Calculated properties

formula	space group	case	theory	remark	substitutional energy [eV]
monoclinic calcium selenite	P2$_{1}$/c, No. 14	In replacing Se, 1 out of 8	PET-OMat-S (machine-learned potential)	-	1.25
orthorhombic lanthanum gallate	-	Ge replacing O (site 1 of 2), 1 out of 24	SevenNet-0 (machine-learned potential)	doubtful	7.51
MgInSiN3	Cc	Ge substituting for Si, 1 in 8	r2SCAN	-	2.56
monoclinic ordered Hf$_{0.5}$Ti$_{1.5}$NbC$_{3}$	C2/m, No. 12	Si replacing C (site 2 of 2), 1 out of 18	PBEsol	-	2.96
tetragonal Ba$_{2}$BiNbO$_{6}$	I4/m, No. 87	Ti replacing Nb, 1 out of 4	PBEsol	-	0.66
cubic Laves phase Cr$_{2}$Ta	-	Re replacing Ta, 1 out of 8	HSE06	doubtful: it includes the strain energy of another functional's geometry	0.90
cubic Co$_{2}$GeMn	Fm$\bar{3}$m, No. 225	Cu replacing Ge, 1 out of 8	r2SCAN	-	1.96
rhombohedral CuInO$_{6}$Si$_{2}$	R3, No. 146	Cd replacing Cu, 1 out of 4	HSE06	doubtful: it includes the strain energy of another functional's geometry	1.34